compound & space group & system & method & remark & result \\
\hline
silicon-I & - & monovacancy (VSi), charge -1, spin 1/2, about C2v symmetry, nucleus: Si with 4 Si at 2.36 to 2.40 Å, 2.4 Å from the atom with the most spin, mean of 2 alike & hybrid DFT (HSE06) & not the lowest state that a search found; the ground state is unsure; the isotropic part lacks core polarization & smallest-magnitude principal value of the ²⁹Si hyperfine tensor -33.8 MHz; ²⁹Si principal hyperfine coupling constant (intermediate in magnitude) -35.7 MHz; largest-magnitude principal value of the ²⁹Si hyperfine tensor -51.8 MHz \\
bare Co(0001) & - & reaction Ru(tmm)(CO)3 → C7H5O3Ru* + H* (by C-H scission; Ru(tmm)(CO)3 = tricarbonyl(trimethylenemethane)ruthenium) at a full inhibitor layer of acetylacetone (enol) (bound by Hacac → C5H7O2* + ½ H2; 2.7 per nm²), less one molecule per cell,, 1.47 nm² cell, gas at 10 Pa & transition-state theory on optB88-vdW//r²SCAN+rVV10 & not checked against measurements; an unconfirmed saddle; assumes that the H is carried off; no path to this product was searched; the inhibitors move aside, over an unknown barrier; with estimated vibrations & log10 of the net turnover frequency in s⁻¹ at 150 °C, neglecting competing reactions 2.2; log10 of the net turnover frequency in s⁻¹ at 250 °C, neglecting competing reactions 3.9; log10 of the net turnover frequency in s⁻¹ at 350 °C, neglecting competing reactions 4.1 \\
W(CO)6 on an a-InGaZnO4 surface with an OH density of 6.9 nm⁻² & - & coverage 0.86 per nm², intact & ωB97M-V//r²SCAN+rVV10 & not checked against measurements; one small patch, and a learned potential made the glass; the surface is metastable, as it has a lower form & E_slab+ads − E_slab − E_ads,free -0.75 eV \\
pristine Mo(110) & - & reaction [C2H5O]* + Ru(EtCp)2 → EtCp* + [C2H5O]Ru(EtCp) (Ru(EtCp)2 = bis(ethylcyclopentadienyl)ruthenium) at a full inhibitor layer of ethanol (bound by EtOH → C2H5O* + ½ H2; 5.9 per nm²), 1.54 nm² cell, gas at 10 Pa & transition-state theory on rev-vdW-DF2//r²SCAN+rVV10 & not checked against measurements; a structure isn't fully relaxed; an inhibitor lifts off the surface, over an unknown barrier; from a constrained structure, not a true saddle; with estimated vibrations & log10 of the rate constant from the adsorbed state in s⁻¹ at 250 °C -38.8 \\
amorphous Si3N4 with surface densities of 4.3 NH2 and 4.3 NH per nm² & - & reaction MoF6 → MoF5* + F* at a full inhibitor layer of acetic acid (bound by AcOH + NH2* → C2H3O2* + NH3; 4.3 per nm²), 1.16 nm² cell & rev-vdW-DF2//r²SCAN+rVV10 & not checked against measurements; its edge-sharing tetrahedra may be unusually reactive; one patch of a glass that a learned potential made; the slab has a lower form & ΔE_rxn (separated reactants → adsorbed products) -0.75 eV \\
amorphous In-Zn oxide (In:Zn = 1:1) & - & O atom (bonded to 1 In and 3 Zn; 2.59 Å from the defect) at an O vacancy holding one H (charge +1; as H on metal; the missing O was bonded to 1 In and 3 Zn; nearest metals Zn at 1.7 Å, In at 2.2 Å, Zn at 2.4 Å, Zn at 2.5 Å and In at 3.3 Å) & DFT (r2SCAN) & not checked against measurements; a learned potential made the glass; without the cell's charged background, about 0.2 eV higher per unit of positive charge; with the core hole its sign may differ & initial-state contribution to the O 1s binding energy shift from the average over O atoms in the defect-free film -0.14 eV; initial-state ΔBE(O 1s) vs. the same atom without the defect 0.25 eV \\
polar orthorhombic Hf0.5Zr0.5O2 (space group 29) with a cation-site Si fraction of 6.25% & - & (111) film at -1% biaxial strain, one quasi-random Hf15Zr15Si2O64 cell, single domain, axis 1 the long one and 3 along the polarization as counted from fluorite & r²SCAN+rVV10 & not checked against measurements & e33 -2.18 C/m2; e31 -2.24 C/m2; e32 -1.86 C/m2; e15 -0.45 C/m2; e24 0.84 C/m2 \\
Sn_In + H near the interface of amorphous HfO2 on amorphous In3GaZn2O8 & - & 3.1 Å into the amorphous In3GaZn2O8 from interface 1 & DFT (r2SCAN) & one site in one model; shallow levels aren't counted & stable charge state across the a-In3GaZn2O8 band gap 2 e \\
amorphous SiO2 film surface with an areal OH density of 4.1/nm² & - & reaction O-H* + MoO2Cl2 → O-MoO2Cl* + HCl at a full inhibitor layer of bis(dimethylamino)dimethylsilane (bound by SiMe2(NMe2)2 + H* → SiC4H12N* + C2H7N; 2.1 per nm²), less one molecule per cell,, 1.45 nm² cell, gas at 10 Pa & transition-state theory on HSE06-D3(BJ)//r²SCAN+rVV10 & not checked against measurements; a higher saddle may lie on the way; an unconfirmed saddle; one patch of a glass that a learned potential made; the reference layer relaxed to a lower form; the slab has a lower form; with estimated vibrations & Arrhenius activation energy of the reaction from the adsorbed state at 400 °C 0.81 eV; log10 of the rate constant from the adsorbed state in s⁻¹ at 400 °C 7.1; log10 of the rate constant of the reverse reaction in s⁻¹ at 400 °C 11.5; decadic logarithm of the reaction probability per incident molecule at 400 °C -5.5 \\
NH2 adsorbed on Ru(0001) precovered with 1.9 chd per nm² & - & 1.59 nm² cell, chd: 1,3-cyclohexadiene & rev-vdW-DF2 & - & nearest-neighbour N_ads–Ru_surf distance 2.12 Å; d_max(N-H) within the adsorbate 1.03 Å \\
amorphous TiO2 film surface with an areal OH density of 4.1/nm² & - & reaction O-H* + MoO2Cl2 → O-MoO2Cl* + HCl at a full inhibitor layer of acetic acid (bound by AcOH + OH* → C2H3O2* + H2O; 4.1 per nm²), less one molecule per cell,, 1.46 nm² cell, gas at 10 Pa & transition-state theory on HSE06-D3(BJ)//r²SCAN+rVV10 & not checked against measurements; one patch of a glass that a learned potential made; with estimated vibrations & Arrhenius activation energy of the reaction from the adsorbed state at 400 °C 0.79 eV; log10 of the rate constant from the adsorbed state in s⁻¹ at 400 °C 7.3; log10 of the rate constant of the reverse reaction in s⁻¹ at 400 °C 9.0; decadic logarithm of the reaction probability per incident molecule at 400 °C -1.8 \\
am-Al2O3 with a surface OH concentration of 7.2 per nm² & - & F atom (bonded to Cl, and to Al of the surface) of intact adsorbed ClF3, coverage 0.90 per nm² & HSE06 ΔSCF on r²SCAN+rVV10 geometries & its lab check passed, but had no case like this; one small patch, and a learned potential made the glass; the surface is metastable, as it has a lower form; at best metastable, as a reacted form is lower & F 1s XPS binding energy referred to the vacuum level of the surface before adsorption and calibrated to a single measured peak 689.65 eV \\
bare cubic TaN(100), distorted & - & reaction Mo(CO)6 → Mo(CO)5* + CO*, 1.54 nm² cell, gas at 10 Pa & transition-state theory on r²SCAN+rVV10 & this method missed its lab check on sticking probabilities; a structure isn't fully relaxed; the ideal slab's distortion is peculiar to this cell; the saddle may be that of another motion & Arrhenius activation energy of the reaction from the adsorbed state at 250 °C 0.57 eV; lg(A/s⁻¹) for the forward reaction of the adsorbed reactant, T = 250 °C 13.4; log10 of the rate constant from the adsorbed state in s⁻¹ at 250 °C 7.9; log10 of the rate constant of the reverse reaction in s⁻¹ at 250 °C 11.4; log10 of the one-way (forward) rate per site in s⁻¹ at 250 °C, with no reverse reaction 4.2 \\
CH3C(CH3)NH on the Co/Si-terminated (100) surface of CoSi & - & - & detailed balance with unit sticking on r²SCAN+rVV10//rev-vdW-DF2 & the same calculation in rev-vdW-DF2 missed its lab check on binding energies; the slab's lower magnetic state isn't used & log10 k_des(200 °C) in s⁻¹ -1.5; log10 k_des(300 °C) in s⁻¹ 2.0; log10 k_des(400 °C) in s⁻¹ 4.4 \\
gaseous VOBr2 & - & name: dibromooxovanadium & B2GP-PLYP-D3(BJ)//ωB97X-D3(BJ) & not checked against measurements & adiabatic ionization potential 8.79 eV; vertical electron affinity 2.33 eV; EA_ad 2.68 eV; vertical detachment energy of the anion 3.00 eV \\
amorphous HfO2 film surface with an areal OH density of 6.7/nm² & - & reaction O-H* + Zr(NMe2)4 → O-Zr(NMe2)3* + HNMe2 (Zr(NMe2)4 = tetrakis(dimethylamido)zirconium), 1.19 nm² cell, gas at 10 Pa & transition-state theory on HSE06-D3(BJ)//r²SCAN+rVV10 & r2SCAN+rVV10 missed its lab check on sticking probabilities; an upper limit; no saddle was found; one patch of a glass that a learned potential made; with estimated vibrations & log10 of the net turnover frequency in s⁻¹ at 150 °C, neglecting competing reactions 4.2; log10 of the net turnover frequency in s⁻¹ at 250 °C, neglecting competing reactions 4.1; log10 of the net turnover frequency in s⁻¹ at 350 °C, neglecting competing reactions 4.1; log10 of the net turnover frequency in s⁻¹ at 450 °C, neglecting competing reactions 4.1 \\
CH2OH* on Si-terminated C54-TiSi2(111) & - & - & rev-vdW-DF2 & - & net adsorbate charge (Bader partitioning of the electron density) -0.67 e; work-function difference between the surface with and without the adsorbate, one adsorbate per 1.36 nm² -0.51 eV; highest-frequency harmonic mode of the adsorbate 3593 1/cm \\
clean (100) surface of TiN & - & reaction MoF6 → MoF6* (between the inhibitors) at a full inhibitor layer of butanal (bound by butanal → C4H7O* + ½ H2; 5.6 per nm²), 1.78 nm² cell, gas at 10 Pa & transition-state theory on r²SCAN+rVV10 & not checked against measurements; from a constrained structure, not a true saddle; the adsorbed precursor is ionized, so this holds only at about one per cell; the top may be a constrained point on the way into the layer; with estimated vibrations & Arrhenius activation energy of the reaction from the adsorbed state at 400 °C 0.69 eV; lg(A/s⁻¹) for the forward reaction of the adsorbed reactant, T = 400 °C 12.2; log10 of the rate constant from the adsorbed state in s⁻¹ at 400 °C 7.0 \\
substitutional Ga on the Ta site in amorphous TaN & - & mean over sites & DFT (r2SCAN) & not checked against measurements; a learned potential made the glass; only 1 site gave a value; sites were chosen for an easy hop of the host's atom & energy gained on bringing a Ta vacancy from far away to a neighbouring site 0.41 eV; relative activation energy for vacancy hopping vs Ta (barrier difference less binding) -1.82 eV \\
InP (F-43m) with a substitutional sulfur concentration of 1.2×10²¹ cm⁻³ (6.25% of the phosphorus sublattice) & - & periodic array of neutral dopants, at the undoped r2SCAN+rVV10 lattice, no spin-orbit coupling & TASK on r²SCAN geometries & not checked against measurements; the band is ill-defined at some k-points & doped-to-undoped band velocity ratio at the Fermi surface, corrected for supercell band folding 0.97; spectral weight retained by the unfolded band at EF 77 %; S character of the band at the Fermi surface 6.1 %; projection of the pristine host band onto the atom the dopant replaces, at the Fermi surface 2.9 % \\
cyclo[C(CH3)(NCH3)N(CH3)Si]* → SiC(CH3)(NCH3)2* on Ir(111) & - & - & RPBE//rev-vdW-DF2 & not checked against measurements & reaction energy E_rxn, non-interacting separate adsorbates 2.39 eV \\
Ge (Fd-3m) with P on 1.85% of the Ge sites (8.1×10²⁰ cm⁻³) & - & periodic array of neutral dopants, at the undoped r2SCAN lattice, no spin-orbit coupling, conduction band edge taken at L & LAK on r²SCAN geometries & not checked against measurements & doping-induced valence band edge shift (aligned at the host cores) -0.070 eV; valence-band-edge spectral weight after doping 98 %; P character at the top of the valence band 1.2 %; ΔEC on doping (host-core aligned) -0.149 eV; remaining spectral weight at the bottom of the conduction band 88 %; P contribution to the conduction band minimum 6.5 % \\
the reaction SiH3Cl* → SiH2Cl* + H* on Si-terminated CoSi2(111) precovered with 5.4 SiCl per nm² & - & 1.12 nm² cell & rev-vdW-DF2 & DFT didn't follow the whole path & TS Si···H distance (bond cleavage) 1.65 Å; absolute value of the transition-state imaginary frequency, frozen slab 164 1/cm; Q_ads^TS (Bader, net) -0.26 e; ΔE_ZPE‡ for the forward reaction -0.03 eV \\
orthorhombic ordered Hf0.5Zr0.5O2 & Cmmm & zinc interstitial (Zn_{i}) & r²SCAN with HSE06 band edges + a polaron self-interaction correction & a lower state may be missing & ZPL energy for hole capture by the +1 charge state 4.65 eV; E_rel (h⁺ capture at q = +1) 0.87 eV; ⟨ħω⟩ (h⁺ capture, initial q = +1) 76 meV; lower limit of the Huang-Rhys parameter for hole capture at q = +1 11.3; classical barrier height Eb for nonradiative h⁺ capture at q = +1 4.12 eV; spectral width of the emission at T = 300 K (h⁺ capture, initial q = +1) 0.64 eV \\
amorphous indium gallium zinc oxide with an atomic ratio of In:Ga:Zn = 1:2:1 & - & Ga atom (bonded to 4 O; 2.99 Å from the defect) at an O vacancy holding one H (charge +1; as H on metal; the missing O was bonded to 1 In, 2 Ga and 1 Zn; nearest metals Zn at 1.9 Å, In at 2.0 Å, Ga at 2.4 Å, Ga at 2.9 Å and Ga at 3.2 Å) & DFT (r2SCAN) & not checked against measurements; a learned potential made the glass; includes a lasting rearrangement of the glass; without the cell's charged background, about 0.2 eV higher per unit of positive charge; with the core hole its sign may differ & initial-state contribution to the Ga 1s binding energy shift from the average over Ga atoms in the defect-free film -0.21 eV; initial-state ΔBE(Ga 1s) vs. the same atom without the defect -0.02 eV \\
SiHCl2 adsorbed on Si-terminated tetragonal MoSi2(112) precovered with 4.0 N(CH3)2 per nm² & - & 1.24 nm² cell & rev-vdW-DF2 & this method missed its lab check on clean surfaces; an adsorbed state may be short-lived & coverage-induced change in adsorption energy from the clean surface (positive if weaker) 0.79 eV \\
calcium-doped ZrO2, antipolar orthorhombic phase (Pbca), 9.38% of cation sites doped, 4.69% of oxygen sites vacant as compensation & - & stress-free, one quasi-random Zr29Ca3O61 cell & r²SCAN+rVV10 & not checked against measurements & pseudocubic short-axis length 5.088 Å; bpc (apc ≤ bpc ≤ cpc) 5.145 Å; largest pseudocubic lattice parameter 5.216 Å \\
substitutional O on the Bi site in freestanding BiOCl monolayer & - & - & hybrid DFT (HSE06) & the same atoms are lower as another defect; one charge is never the lowest in HSE06 (negative U); such values missed their lab check & transition level ε(+2/+1) measured from the VBM 0.43 eV; transition level ε(+2/+1) measured down from the CBM 3.34 eV; (+2/+1) transition level referenced to vacuum -7.75 eV \\
cubic GaSb (gallium antimonide) & F-43m & cleavage fracture on (110) planes, cut between atomic planes 2.17 Å apart, with Ga and Sb outermost on both sides & DFT (r2SCAN) & - & tensile stress across the cleavage plane when rigidly opened by 1.05 Å 11.0 GPa; tensile stress across the cleavage plane when rigidly opened by 1.4 Å 8.18 GPa; tensile stress across the cleavage plane when rigidly opened by 1.9 Å 4.24 GPa; tensile stress across the cleavage plane when rigidly opened by 2.6 Å 1.43 GPa; tensile stress across the cleavage plane when rigidly opened by 3.6 Å 0.18 GPa \\
interstitial H near SiO2 on Si-strained Si0.5Ge0.5(001) & - & 1.8 Å into the amorphous SiO2 from interface 1, bonded to 1 Si at charge +1, bonded to 1 Si at charge -1 & hybrid DFT (HSE06) & one site in one model; this method missed its lab check & U_eff (q = 0) 0.58 eV \\
a free-standing (11-20) film of 5 cation layers cut from hexagonal (P-3m1) La2O3 & - & indexed on a 3.9 × 3.9 × 6.1 Å cell, bare & r²SCAN+rVV10 & not checked against measurements & average Bader charge on the cations of cation plane 1, counting inwards from the surface (mean of the two sides) 2.03 e; average Bader charge on the cations of cation plane 2, counting inwards from the surface (mean of the two sides) 2.08 e; average Bader charge on the cations of cation plane 3, counting inwards from the surface (mean of the two sides) 2.08 e \\
La on the Hf sublattice at the 180° domain boundary on (100) in polar orthorhombic HfO2 (Pca2_1, No. 29) & - & with the tetragonal pattern kept and the polar layers in register, charge -1, defect at (0, 0, 0) of the non-polar parent's cell, one defect per 51 Å² of wall & HSE06 on r²SCAN+rVV10 geometries & not checked against measurements; uncorrected for its images' field, which can attract the wall & abs(E_domain 1 − E_domain 2) of the defect 0.007 eV \\